We ran AM05 on hexagonal BaMoSe₃ in P6₃/mmc and found that its electronic density of states near the Fermi level (within about 0.2 eV) is 0.448 states/eV per atom, its near-EF spin polarization is 61.12 % and its maximum spin magnetic moment on a single atom is 1.140 μ_B.